Simulation summary

According to r²SCAN+rVV10, the band of the C-O stretch of CO bonded to Ru (the higher in wavenumber of 2 such; one mode per cell) at the reacting site after the step O-H* + RuCpEt(CO)2 → O-Ru(C5H5)(CO)2* + C2H6 on α-cristobalite SiO2(101) with 4.9 single silanols per nm² (1.6 nm² cell) (remark: not checked against measurements; the product may have lower forms) has an out-of-plane IR intensity per cell of 0.1 km/mol.